Calculated properties

[LDA] 2H-Si (11-20), H-terminated 7.6 Å slab: electron affinity = 3.47 eV
[AM05] ilmenite NiTiO3 (R-3), Al substituting for Ni, 1 in 8: net spin moment of the cell = 13 μB, largest spin moment on one atom = 1.423 μB